Computed values

At the optB86b-vdW on r2SCAN geometries level, dissolved Mg in Re [P63/mmc] (remark: the same calculation in r2SCAN missed its lab check on differences between solutes) shows an equilibrium activation energy of diffusion by vacancies, from its most stable site of 4.81 eV.